Simulation summary

At the PBEsol level, a Ta(i)^× center in Ti5TaC5 (#2) (supercell size: 33 atoms, reference: pure elements) shows a formation enthalpy of 4.5 eV.
According to HSE06, a neutral S-on-Se antisite in W2SSeTe2 (P3m1) (24-atom cell, from the pure elements) (remark: doubtful: it includes the strain energy of another functional's geometry) has a formation enthalpy of -0.3 eV.
According to r²SCAN, a Nb(Si)^× center in ordered Nb2CSi0.5Sn0.5 (#187) (supercell size: 32 atoms, reference: pure elements) has a formation enthalpy of 2.9 eV.
According to HSE06, an O(i)^× center in SrAuAs (#187) (supercell size: 36 atoms, reference: pure elements) (remark: doubtful: it includes the strain energy of another functional's geometry) has a formation enthalpy of -2.0 eV.
According to PET-MAD-S 1.6 (machine-learned potential), a Vac(Cu)^× center in LaNi3Cu2 (#191) (supercell size: 36 atoms, reference: pure elements) has a formation enthalpy of 0.8 eV.
According to PBEsol, a neutral N interstitial in Pt2SnBi (P-6m2) (32-atom cell, from the pure elements) has a formation enthalpy of 2.9 eV.
According to LDA, a Vac(S)^× center (site 1 of 2) in GaAlS3 (#155) (supercell size: 70 atoms, reference: pure elements) (remark: doubtful: it includes the strain energy of another functional's geometry) has a formation enthalpy of 2.7 eV.
At the PBEsol level, an Y(Sn)^× center in La2YSn (#123) (supercell size: 32 atoms, reference: pure elements) shows a formation enthalpy of 2.7 eV.
According to PET-OMat-S (machine-learned potential), an Ir(Ta)^× center in TaNb2Ir (#131) (supercell size: 32 atoms, reference: pure elements) has a formation enthalpy of 0.0 eV.
At the PBEsol level, a neutral Pd vacancy in MgPd2Au5 (Pbam) (32-atom cell, from the pure elements) shows a formation enthalpy of 1.3 eV.
According to PBEsol, a Vac(Cd)^× center in ordered Cd0.5Hg0.5Se (#122) (supercell size: 32 atoms, reference: pure elements) has a formation enthalpy of 2.9 eV.
According to HSE06, a Vac(O)^× center in K2CuPbN6O12 (#69) (supercell size: 44 atoms, reference: pure elements) (remark: doubtful: it includes the strain energy of another functional's geometry) has a formation enthalpy of 2.1 eV.
At the r2SCAN+D3(BJ) level, a Vac(H)^× center in YC3O6H3 (#160) (supercell size: 26 atoms, reference: pure elements) shows a formation enthalpy of 2.0 eV.
According to HSE06, a Se(S)^× center in Cd2HgS2Se (#119) (supercell size: 30 atoms, reference: pure elements) (remark: doubtful: it includes the strain energy of another functional's geometry) has a formation enthalpy of -0.1 eV.
At the SOGGA level, a Vac(Ti)^× center in Ba2TiFeO6 (#225) (supercell size: 40 atoms, reference: pure elements) (remark: doubtful: it includes the strain energy of another functional's geometry) shows a formation enthalpy of 9.6 eV.
According to r²SCAN, a neutral As-on-Al antisite (site 4 of 6) in In2Al6P5As3 (P3m1) (64-atom cell, from the pure elements) has a formation enthalpy of 2.7 eV.